DFT results

With PBEsol, we obtain for the (10-11) surface of SrMn2F6 (space group P-31m) (3.5 Å film) (remark: doubtful: the result may have an error that comes from the set-up or the analysis) a largest local magnetic moment (spin contribution) of 4.201 μB.
Calculations on a Fe-for-Mn substitution in cubic Mn₄MoTi (space group F4̄3m, #216) (1 in 16) with PBEsol yield a density of electronic states g(E) within roughly 0.4 eV on either side of the Fermi level of 1.427 states/eV per atom.
With HSE06, we obtain for a neutral F interstitial in In8PAs6Sb (space group Pmm2) (32-atom cell, from the pure elements) (remark: doubtful: it includes the strain energy of another functional's geometry) a formation energy E_f of -1.67 eV.
With HSE06, we obtain for a neutral vacancy on the Mn sublattice (next to 6 Co and 2 Ni) in orthorhombic Co₅Mn₆Ni (space group Immm, #71) (24-atom cell) a largest local magnetic moment (spin contribution) of 3.720 μB.
With PBEsol, we obtain for a (010)-oriented surface of monoclinic Al₈GeIr₂ (space group C2/m, #12) (14.2 Å film) a density of electronic states g(E) within roughly 0.2 eV on either side of the Fermi level of 0.337 states/eV per atom.
Calculations on a 2D form of monoclinic Pt₃S₈Sn (space group P2/m, #10) (1 layer) with r2SCAN+D3(BJ) yield an electron affinity (EA) of 4.76 eV.
With rVV10, we obtain for a sheet of SnZnSe2 (space group P63mc) (1 layer) a formation energy of -0.35 eV per atom.
With rVV10, we obtain for triclinic BaCrF₈Sn₂ (space group P1̄, #2) a computed largest energy gap near the Fermi level of 1.073 eV and a computed energy gap between occupied and unoccupied states of 1.073 eV.
Calculations on the (110) surface of KCuH2 (space group C2/m) (16.6 Å film) with r2SCAN yield an ionization energy of 3.13 eV.
Calculations on a Cd-for-Ga substitution (next to 1 Ga, 5 Hf and 3 Zn) in monoclinic Ga₃Hf₃Zn (space group C2/m, #12) (1 in 18) with r2SCAN yield a length of lattice vector a of 10.08 Å, a unit cell dimension b of 3.986 Å, a cell parameter along the c axis of 13.14 Å, an average of the 9 shortest interatomic distances from the doping site of 2.813 Å and a volumetric strain based on volume per atom of 0.902 %.
With BEEF-vdW, we obtain for a neutral N-on-As antisite (site 2 of 2) in GaAl2N2As (space group P3m1) (48-atom cell) a density of electronic states g(E) within roughly 0.4 eV on either side of the Fermi level of 0.086 states/eV per atom.
With MACE-MPA-0 (machine-learned potential), we obtain for CrPd8 (space group I4/mmm) a G_VRH of 55.82 GPa, a VRH Young's modulus of 148.4 GPa, an elastic constant C11 of 241.4 GPa, an elastic constant C12 of 71.35 GPa, an elastic constant C13 of 125.1 GPa and an elastic constant C33 of 181.0 GPa.